Crystal  Case  Method  Remark  Normal Hall coefficient at 295 K (low field, negative for n-type conduction) [×10⁻¹⁰ m³/C]
L12 In<sub>3</sub>Y  after r2SCAN structural relaxation  LAK + Boltzmann transport with a constant mean free path  the same calculation in r2SCAN missed its lab check  -1.59